Cu$_2$O$_4$Sr (Pbcm) by the RPA on two polymorphs (on r2SCAN's orbitals) => E$_{RPA}$ − E$_{RPA}$(other polymorph) 2 meV atom⁻¹
LiCa2YS4 (Cmmm) by r2SCAN meta-GGA => V/N 22.1 Å3/atom